When aqueous Ga-O scission with HCl as the etching species (GaF2(H2O)-OGa(OH)2(H2O) cluster for Ga2O3) (3 further explicit waters, etchant at 1 mol/L, its parts already together, a path on which the metal first binds the new group) is calculated with r2SCAN-D4/SMD//B3LYP-D4 (remark: this method missed its lab check; the metal has fewer neighbors than in many solids, so may react far more easily than its film; the metal may hold too few waters; ωB97M-V's barriers on metals are below measured ones; forms with a further bridge, which can be much lower, were left out), the Gibbs free energy of activation ΔG‡ at 25 °C for the greatest climb from the reactants or any previously reached minimum is 36.6 kJ mol⁻¹ and the log10 k (Eyring, per bond, k in s⁻¹, 25 °C, 1 M preassociated etchant) is 6.4. We ran PBE0-D3(BJ)/SMD//B3LYP-D4 on aqueous Si–N bond cleavage in Si(NH2)3-N(SiH3)2 (Si3N4 cluster model) by H2O with the assistance of HF (3 further explicit waters, etchant at 1 mol/L, associative path) (remark: this method missed its lab check; probably overstates the barrier, as another protonated group would leave first; ωB97M-V's Si-N barriers are far below those from measured etch rates) and found that its Gibbs free energy of activation ΔG‡ at 25 °C for the greatest climb from the reactants or any previously reached minimum is 85.0 kJ mol⁻¹ and its log10 of the per-bond transition state theory rate in s⁻¹ at 25 °C in 1 M etchant is -2.1. When B-O bond cleavage in B(OH)F-OSi(OH)3 (a borosilicate glass cluster model) by F⁻ in aqueous solution (3 further explicit waters, etchant at 1 mol/L, associative path) is calculated with ωB97M-V/SMD//B3LYP-D4 (remark: this method missed its lab check; rough, as its top isn't a saddle), the Gibbs free energy of activation ΔG‡ at 25 °C for the greatest climb from the reactants or any previously reached minimum is 97.8 kJ mol⁻¹, the log10 of the per-bond transition state theory rate in s⁻¹ at 25 °C in 1 M etchant is -4.3 and the Eyring log(k_2/M⁻¹ s⁻¹) per bond at 25 °C and infinite dilution is 1.7. We ran ωB97M-V/SMD//B3LYP-D4 on the aqueous cleavage of the Si-O bond of Si(OSi(OH)3)2F-OSi(OH)3 (a cluster model of SiO2) by OH⁻ (3 further explicit waters, etchant at 1 mol/L, associative path) (remark: this method missed its lab check) and found that its Gibbs free energy of activation ΔG‡ at 25 °C for the greatest climb from the reactants or any previously reached minimum is 56.6 kJ mol⁻¹ and its log10 of the per-bond transition state theory rate in s⁻¹ at 25 °C in 1 M etchant is 2.9.